Computed values

LaCl3(10-10), reaction La* + 3 Cl* + 3 C2H6(g) → La vacancy + La(C2H5)3(g) + 3 HCl(g) at a top La atom (originally bonded to 8 Cl), 1.96 nm² cell / HSE06-D3(BJ)//r²SCAN+rVV10 (remark: r2SCAN+rVV10 missed its lab check on which materials etch) / energy change of the overall reaction per etched atom 13.19 eV
V_O–Cl pair near the monoclinic HfO2(001)/amorphous SiO2 heterointerface, 0.2 Å into the monoclinic HfO2 from interface 1 / HSE (remark: one site in one model; a metastable level; the defect moves or rebonds away from this site; includes a wider rearrangement of the stack; its depth differs with its charge; this method missed its lab check) / E(+1/0) − Ev, m-HfO2 4.81 eV / E(0/-1) − Ev, m-HfO2 3.96 eV
cubic SrTiO3 (Pm-3m) doped with Mo on 3.7% of the Ti sites (6.2×10²⁰ cm⁻³), periodic array of neutral dopants, at the undoped r2SCAN lattice, site symmetry 4/mmm, no spin-orbit coupling / LAK on r²SCAN geometries (remark: not checked against measurements; another form is close in energy, and other methods may prefer it; the conduction band edge is ill-defined) / shift ΔE of the lowest CBM-derived majority-spin level upon doping -0.643 eV / share of spectral weight held by the lowest level resulting from the splitting of the majority-spin CBM 18 % / energy change from undoped to doped crystal for the second-lowest majority-spin sublevel of the conduction band minimum -0.238 eV / spectral weight of level 2 (second-lowest in energy) of the split conduction band edge, majority spin 16 % / energy shift with doping of the third-lowest level split from the conduction band edge (majority spin) 0.044 eV / majority-spin spectral weight of the third-lowest split conduction-band-edge level 59 %
monoclinic HfO2 (-111) surface after fluorination (18.3 × 10¹⁴ F atoms/cm²), surface F atom (bonded to Hf, and to Zr of the adsorbate; 0.1 Å below the adsorbate-free surface's top heavy atom) beside intact adsorbed ZrCl4, coverage 0.76 per nm² / r²SCAN ΔSCF on r²SCAN+rVV10 geometries (remark: its lab check passed, but had no case like this; the surface is metastable, as it has a lower form; partly dissociated, with a bond stretched by over 18%) / F 1s BE (vs. E_vac of the adsorbate-free surface, one-point calibration to experiment) 692.43 eV
Nb self-diffusion in bulk bcc Nb / RPBE (remark: the same calculation in r2SCAN missed its lab check) / migration barrier of the Nb vacancy 0.44 eV / migration barrier of the Nb self-interstitial 0.23 eV
α-AlF3(01-12), six-coordinated site, reaction Al* + 3 F* + 2 CF3COOH(g) → Al vacancy + AlF(CF3COO)2(g) + 2 HF(g) at a top Al atom (originally bonded to 6 F), 1.92 nm² cell / ωB97M-V//r²SCAN+rVV10 (remark: r2SCAN+rVV10 missed its lab check on which materials etch) / energy change of the overall reaction per etched atom 5.47 eV
V_O defect in the vicinity of the interface between Al2O3 and the As-terminated (001) surface of GaAs, 4.0 Å into the amorphous Al2O3 from interface 1, the upper As-terminated (001) face of GaAs against Al2O3, at a site bonded to 3 Al / HSE (remark: one site in one model; one charge is only metastable; not converged with the cell's size; this method missed its lab check) / ε(+1/0) − E_VBM, GaAs -0.35 eV / trap depth below the GaAs conduction band edge, +1/0 transition 1.60 eV / ε(+1/0) − E_VBM, a-Al2O3 3.57 eV / separation between the amorphous Al2O3 conduction-band edge and the +1/0 trap level, EC − Et 1.87 eV
AlN (aluminium nitride), Au-on-Al substitution (AuAl), charge +1, spin 3/2, about C3v symmetry, nucleus: Al with 4 N at 1.87 to 1.91 Å, 3.15 Å from the atom with the most spin, mean of 3 alike / HSE (remark: the isotropic part lacks core polarization) / principal ²⁷Al hyperfine coupling of smallest magnitude -2.32 MHz / aluminum-27 A-tensor principal value ranked second by magnitude -3.53 MHz / principal ²⁷Al hyperfine coupling of largest magnitude -3.94 MHz
non-crystalline In–Ga–Zn oxide with [In]:[Ga]:[Zn] = 4:2:3, O atom (bonded to 1 In, 2 Ga and 1 Zn; 3.00 Å from the defect) at an O vacancy holding one H (charge -1; as H on metal; the missing O was bonded to 2 In and 1 Ga; nearest metals In at 1.8 Å, In at 1.8 Å, Ga at 2.1 Å, In at 3.1 Å and Ga at 3.2 Å) / r²SCAN (remark: not checked against measurements; a learned potential made the glass; it may ionize in a larger cell; metals trap two of the electrons, and in HSE06 such forms are almost never as stable as charge +1; without the cell's charged background, about 0.2 eV higher per unit of positive charge; with the core hole its sign may differ) / O 1s XPS binding energy shift (initial-state approximation) referenced to the mean of all O sites in the defect-free film 0.13 eV / initial-state O 1s core-level shift (CLS) from the same atom's binding energy in the pristine structure -0.14 eV
gas-phase oxidative addition of HI to IrH(CO)3 to form IrH2I(CO)3 / ωB97M-V//ωB97X-D3(BJ) (remark: this method missed its lab check on activation energies) / enthalpy of activation at 298 K (singlet pathway, from separated reactants) -18.3 kJ/mol
gaseous c-C2H4O, name: ethylene oxide / binary-encounter-Bethe (BEB) theory on Hartree-Fock orbitals with an ωB97M-V threshold (remark: not checked against measurements) / ionization rate constant Kiz for Maxwellian electrons at Te = 2 eV 8.5e-17 m³/s / ionization rate constant Kiz for Maxwellian electrons at Te = 3 eV 8.1e-16 m³/s / ionization rate constant Kiz for Maxwellian electrons at Te = 5 eV 6.1e-15 m³/s / ionization rate constant Kiz for Maxwellian electrons at Te = 10 eV 3.7e-14 m³/s
H diffusion along the Σ17 (530)[001] symmetric tilt grain boundary in bcc Mo / RPBE (remark: the same calculation in r2SCAN missed its lab check) / activation energy for diffusion along [001] (including any defect formation energy) 0.28 eV / activation energy for diffusion along [3-50] (including any defect formation energy) 0.68 eV / activation energy in the easiest direction minus the bulk value 0.12 eV / activation energy in the easiest direction minus the bulk value, plus the segregation energy -0.64 eV
non-crystalline In–Ga–Zn oxide with [In]:[Ga]:[Zn] = 2:1:1, O atom (bonded to 3 In and 1 Zn; to 2 In and 1 Zn without the defect; 3.75 Å from the defect) at an O vacancy with one H 3.1 Å away (charge -1; as H on metal; the missing O was bonded to 1 Ga and 2 Zn; the metals nearest to the vacant site are Zn at 1.6 Å, Ga at 1.6 Å, Zn at 2.2 Å, Zn at 2.6 Å and In at 3.3 Å) / HSE06 on r²SCAN geometries (remark: such values missed their lab check; a learned potential made the glass; the structure isn't a minimum in HSE06; it may ionize in a larger cell; metals trap two of the electrons, and in HSE06 such forms are almost never as stable as charge +1) / electric quadrupole coupling constant C_Q of the O-17 nucleus -0.90 MHz
SiCl4 on iPr-amd-precovered Ni/Si-terminated NiSi(111) (1.3 iPr-amd/nm²), 1.54 nm² cell, iPr-amd: N,N'-diisopropylacetamidinate / RPBE//rev-vdW-DF2 (remark: the same calculation in rev-vdW-DF2 missed its lab check on clean surfaces) / E_ads (negative if bound) 0.16 eV
free-standing HfO2 slab (parent phase: polar orthorhombic Pca21, orientation: (001), cation layers: 6), polar axis c, 1×2 cell, with 2 × (OH⁻ added on the positive face and H⁺ added on the negative face), doped with 2 Lu for Hf and 1 O vacancy per 52 Å² cell, dopants in the outermost cation layer at the polarization's negative face / one-shot HSE06 on r²SCAN+rVV10 orbitals and geometries (remark: not checked against measurements) / Lu solution energy with bixbyite Lu2O3 as source and monoclinic HfO2 as sink -0.284 eV per Lu
a-La2O3, reaction La-O + NH3 → La-NH2 + H-O of one molecule with one La-O bond, at one 2.46 Å bond picked as typical, with the attacked La bonded to 7 O, and the leaving O to 4 La at angles of 104°, 106° and 135° to the bond, with the molecule beside it, before it reacts / r²SCAN+rVV10 (remark: a learned potential made the glass; other bonds change too) / La–O distance (attacked atom to leaving atom) 2.44 angstrom / La–N_mol distance at the attacked La 4.49 angstrom / d(N_molecule–H_transferred) 1.03 angstrom / distance between the leaving O and the transferred H 4.84 angstrom
Ge(111) with a single hydrogen atom chemisorbed on each first-layer germanium atom, etch step (*Ge)SiH(OH)2 + H2O(g) → *GeH + SiH(OH)3(g) (H2O breaking the last Si-Ge back bond), 1.25 nm² cell / r²SCAN+rVV10 / new Ge-H bond length in the product 1.54 angstrom
(100) face of bare copper, ordered monolayer of the phosphonic acid C2H7O3P (R-PO(OH)2 → RPO3H* + ½ H2, R = ethyl) / BEEF-vdW on rev-vdW-DF2 geometries (remark: this kind of calculation missed its lab check; at one density or more, a proton has passed between the heads, so the equation gives their average form) / packing density with the lowest energy per molecule among 3.94, 4.51 and 5.26 4.51 molecules/nm²
bare (100) surface of Si0.5Ge0.5, p(2×2) reconstructed with tilted dimers, etch step (*Ge)(*GeF)(*Si)SiF → (*Ge)(*Si)SiF2 + *Ge (F moving from its neighbour; once the site has reacted with 1 F2), 1.22 nm² cell / transition-state theory on rev-vdW-DF2//r²SCAN+rVV10 (remark: r2SCAN+rVV10 missed its lab check on barriers; one random arrangement of the alloy) / log₁₀ k at 25 °C (barrier crossing, k in s⁻¹) -3.1 / log₁₀ k at 250 °C (barrier crossing, k in s⁻¹) 3.8 / log₁₀ k at 600 °C (barrier crossing, k in s⁻¹) 7.4
amorphous Ga2O3, Ga atom (bonded to 5 O at 1.84 to 2.25 Å), defect-free, quenched sample 5 / r²SCAN (remark: such values missed their lab check; a learned potential made the glass) / ⁷¹Ga quadrupolar coupling constant C_Q -21.5 MHz / quadrupolar asymmetry 0.45
GaAs (gallium monoarsenide), Sn–vacancy defect pair (SnGa–VGa), charge 0, spin 1, about Cs symmetry, nucleus: As with 3 Ga at 2.44 to 2.46 Å, with the most spin / PBEsol on HSE06 geometries (remark: probably depends on the cell's size; the isotropic part lacks core polarization; in a test radical the isotropic part was over 25% off the all-electron value) / ⁷⁵As isotropic hyperfine coupling constant a_iso 119 MHz / ⁷⁵As anisotropic HFCC (A∥ − A_iso)/2 39.5 MHz
non-crystalline In–Ga–Zn oxide with [In]:[Ga]:[Zn] = 1:3:2, O atom (bonded to 2 Ga and 1 Zn; 3.84 Å from the defect) at an O vacancy with one H 3.8 Å away (charge -1; as H on metal; the missing O was bonded to 3 Ga; the metals nearest to the vacant site are Ga at 1.4 Å, In at 2.1 Å, Zn at 2.4 Å, Ga at 3.3 Å and Ga at 3.4 Å) / LAK on r²SCAN geometries (remark: such values missed their lab check; a learned potential made the glass; metals trap two of the electrons, and in HSE06 such forms are almost never as stable as charge +1) / electric quadrupole coupling constant C_Q of the O-17 nucleus 5.59 MHz
tetragonal SrTiO3(001) exposing a bare SrO surface plane, etch step CF3I(g) → CF3 (on 1 O and 2 Sr) + I (on 2 Sr), with the surface's Ti-O, Sr-O and Sr-O parted (CF3I breaking its C-I bond), 1.21 nm² cell / rev-vdW-DF2//r²SCAN+rVV10 (remark: not checked against measurements) / forward activation barrier starting from the adsorbed reactant 1.65 eV / ETS relative to the separated reactants 0.77 eV / Ea,rev 4.09 eV
cubic yttrium sesquioxide (#206), Al–Si defect pair (AlY–SiY), charge +1, C1 symmetry, local vibrational mode: the 2nd highest of 5, mainly a stretch of O-Si / HSE06 at r²SCAN's lattice (remark: its lab check passed, but had no case like this) / harmonic vibrational frequency 789 cm⁻¹